Cs2Sn2O3 [Pnma] / r2SCAN+rVV10 / mean force-constant self-term for Cs 36 N/m / mean force-constant self-term for Sn 255 N/m / mean force-constant self-term for O 157 N/m
CoNaRb2F6 [No. 71] / r2SCAN+U / Rb phonon band center 89 cm⁻¹ / Na phonon band center 212 cm⁻¹ / Co phonon band center 282 cm⁻¹ / F phonon band center 252 cm⁻¹
Zn3O(SO4)2 [Cmcm], electrons / r2SCAN+SOC / S (900 K, doping 1e+18 cm⁻³) -535 uV/K / S (900 K, doping 1e+19 cm⁻³) -338 uV/K / S (900 K, doping 1e+20 cm⁻³) -156 uV/K
Cr4AlCoS8 [No. 216] / r2SCAN and HSE06 (remark: signs depend on the cell's orientation) / piezoelectric coefficient d14 -3.4 pC/N
Ba2B2O5 [No. 2] / r2SCAN meta-GGA / electron Fröhlich coupling constant 3.23 / binding energy of the electron polaron 157 meV / electron-polaron mass m_pol 1.1 m₀ / average LO phonon energy 46 meV
CuLa3SiSe7 [No. 173], n-type carriers / r2SCAN+SOC / S (600 K, doping 1e+18 cm⁻³) -597 uV/K / S (600 K, doping 1e+19 cm⁻³) -399 uV/K / S (600 K, doping 1e+20 cm⁻³) -205 uV/K / S (600 K, doping 1e+21 cm⁻³) -33 uV/K
TiRhMnSe4 [No. 8], at 600 K / r2SCAN meta-GGA (remark: metallic, and in good metals electrons carry most of the heat; the lattice part leaves out scattering by electrons, so may be too high) / κL along a 0.69 W/(m K) / κL along b 1.1 W/(m K) / κL,c 0.75 W/(m K)
Sc2Te3 [No. 163] / r2SCAN and r2SCAN+rVV10 / high-frequency relative permittivity 12.1 / ionic part of the relative permittivity 10.8 / optical index n 3.48 / birefringence magnitude 0.032 / sub-gap reflectivity R 0.307 / electronic polarizability 28.2 Å³ per formula unit